Computed values

Crystal, Case, Method, Remark, Quadrupole interaction constant C_Q of the ⁷¹Ga nucleus [MHz], Quadrupolar asymmetry
amorphous InGaZnO4 with a low mass density of 5.53 g cm⁻³, "Ga atom (bonded to 4 O; 3.51 Å from the defect) at interstitial H (charge -1; as H on metal; nearest metals Zn at 1.6 Å, Ga at 2.0 Å, Zn at 3.0 Å, Zn at 3.1 Å and In at 3.2 Å)", r²SCAN, such values missed their lab check; a learned potential made the glass; usually not the lowest form at this charge, -15.7, 0.73